Simulation summary

rev-vdW-DF2 run on Zr in place of one Ti atom 4.2 Å below the Al-terminated γ-TiAl(110) surface, indices of the four-atom cell finished: height h of Zr above the top atoms of the bare surface = -4.11 angstrom, shift of Zr from its lattice site = 0.04 angstrom, Zr–Ti NN distance = 2.85 angstrom, Zr–Al NN distance = 2.88 angstrom, net Bader charge of Zr = 0.47 e, largest atomic displacement in the host lattice = 0.12 angstrom